crystal	space group	theory	result
Cs$_{2}$MnGeCl$_{6}$	Fm$\bar{3}$m, #225	r2SCAN+U+rVV10	field gradient Vzz (Cs) 0.00 ×10²¹ V/m²; field gradient Vzz (Mn) 0.00 ×10²¹ V/m²; field gradient Vzz (Ge) -0.132 ×10²¹ V/m²; field gradient's asymmetry (Ge) 0.00; quadrupole coupling size (Ge) 0.626 MHz; highest NQR line (Ge) 0.104 MHz
intermetallic LaMgZn	P$\bar{6}$m2, #187	r2SCAN	plasma frequency 3.95 eV; rms Fermi velocity 4.40 ×10⁵ m/s; resistivity times mean free path 14.5 ×10⁻¹⁶ Ω m²; lowest plasma frequency 3.31 eV; highest plasma frequency 5.00 eV; resistivity times mean free path along best axis 8.96 ×10⁻¹⁶ Ω m²
copper cadmium chromium sulfide (CuCdCr$_{4}$S$_{8}$)	F$\bar{4}$3m, #216	r2SCAN	volume 18.2 Å³/atom
silver copper fluoride (AgCu$_{4}$F$_{7}$)	Imm2, #44	r2SCAN+U	nearest neighbours (Cu–F) 1.85 Å; nearest neighbours (Ag–F) 2.49 Å
Pd5GeSb	P4/mmm	r2SCAN	interband ε2 (0.5 eV) 75; interband ε2 (0.75 eV) 57; interband ε2 (1 eV) 38; interband ε2 (1.25 eV) 30; interband ε2 (1.5 eV) 27; interband ε2 (2 eV) 17
ordered Ta$_{0.5}$Nb$_{0.5}$VO$_{3}$	R3, #146	r2SCAN+U	sizes of spin moments (with spin-orbit coupling, Nb) 0.72 μB; sizes of spin moments (with spin-orbit coupling, V) 2.01 μB
TaTe$_{2}$Br$_{6}$	P$\bar{1}$, #2	r2SCAN+rVV10	electrons per atom (filled shells, Ta 5d) 3.4; electrons per atom (filled shells, Te 5s) 1.9; band centre from the valence band top (filled shells, Te 5s) -10.71 eV; electrons per atom (filled shells, Te 5p) 3.7; band centre from the valence band top (filled shells, Te 5p) -2.47 eV; electrons per atom (filled shells, Br 4p) 5.3
intermetallic EuIrGa$_{2}$	Cmcm, #63	r2SCAN	plasma frequency 3.75 eV; rms Fermi velocity 3.83 ×10⁵ m/s; resistivity times mean free path 15.5 ×10⁻¹⁶ Ω m²; lowest plasma frequency 2.61 eV; highest plasma frequency 4.46 eV; resistivity times mean free path along best axis 11.3 ×10⁻¹⁶ Ω m²